Computed values

Pd2TeSeO6 (No. 8), +2% [010] uniaxial strain, lateral dimensions fixed by mBEEF -> electron effective mass 0.97 m_e
ordered ZrSi0.5Ge0.5O4 (No. 119) by PBEsol+U (remark: doubtful) -> electron effective mass 1.63 m_e
GaYO3 (No. 161) by v2-sregTM -> electron effective mass 0.45 m_e
InSb2Se (No. 2) by r2SCAN meta-GGA -> electron effective mass 0.47 m_e
InCoZrMg (No. 216) by rev-vdW-DF2+SOC -> electron effective mass 1.23 m_e
Sn2PbSrO6 (No. 125) by r2SCAN meta-GGA -> electron effective mass 0.44 m_e
AlAsO4 (C2221) by HSE06 hybrid DFT -> electron effective mass 0.53 m_e
MnLiCs2H6 (No. 164) by r2SCAN+rVV10 -> electron effective mass 1.62 m_e
CdLa2MnO6 (R3), R3 order with 57% unlike pairs by r2SCAN+rVV10 -> electron effective mass 1.39 m_e
AuNa3S2 (No. 155), with the lattice vectors of Ag3AuS2 by r2SCAN meta-GGA -> electron effective mass 0.62 m_e
scheelite SrWO4 (I41/a), +3% uniaxial strain along [110], other dimensions held by DFT (PBEsol) (remark: doubtful) -> electron effective mass 2.77 m_e
K2BaGeSSe3 (No. 1), with the lattice vectors of BaAg2GeSSe3 by DFT-LDA -> electron effective mass 0.42 m_e